ωB97M-V/SMD//B3LYP-D4 run on intermediate in the aqueous cleavage of the Si-Br bond of Si(SiH3)3-Br (a cluster model of silicon after a halogen's etch) by F⁻, 2 further explicit waters, etchant at 1 mol/L, associative path; at this point: adduct finished: Si–Br(leaving group) Wiberg bond index = 0.23, IAO charge on the central Si atom = 0.46 e, IAO charge on the leaving Br = -0.71 e, bond order (Wiberg) of the new Si–F linkage = 0.47